Calculated properties

Task: estimate the DFT (PBEsol) result for a (100) film of BaZnAl3 (about 13 Å thick) (remark: doubtful).
Answer: density of states within about 0.2 eV of the Fermi level 0.464 states/eV per atom

Task: estimate the r2SCAN meta-GGA result for Vac(Au)⁰ (site 2 of 2) in Mg₂Sc₂Au₂AgZn in P-4m2, #115 (32 atoms/cell).
Answer: density of states within about 0.4 eV of the Fermi level 0.527 states/eV per atom